* ordered InP$_{0.8}$Sb$_{0.2}$ (space group Cm, no. 8): PBEsol Voigt–Reuss–Hill shear modulus 29.10 GPa, Young's modulus (Voigt–Reuss–Hill average) 75.20 GPa, Voigt-Reuss-Hill Poisson ratio ν$_{VRH}$ 0.292, empirically estimated Vickers hardness 4.394 GPa, longitudinal acoustic velocity (polycrystalline average) 4.434 km s⁻¹, speed of sound (shear waves, polycrystal) 2.403 km s⁻¹